Q: What does PBE give for orthorhombic CdInAlO4 [Imma] (+3% (001) biaxial strain)?
A: The cell length a is 6.264 Å, the b is 6.615 Å, the c is 8.646 Å, the D_calc is 5.900 g cm⁻³, the nearest-neighbor distance averaged over all atoms is 2.029 Å and the shortest bond length from O to its first coordination sphere is 1.915 Å.